First-principles data

crystal & system & method & remark & d_min(N_ads-Hf_surf) [Å] & largest change in C–N bond distance upon adsorption [Å] & largest change in C–H bond distance upon adsorption [Å] \\
\hline
HNEtMe adsorbed on fluorinated monoclinic HfO2(-111), with 18.3 F per nm² & associative (non-dissociative) adsorption at 0.76 nm⁻² & r²SCAN+rVV10 & the surface is metastable, as it has a lower form; a bond of the surface opens & 2.29 & 0.038 & -0.015 \\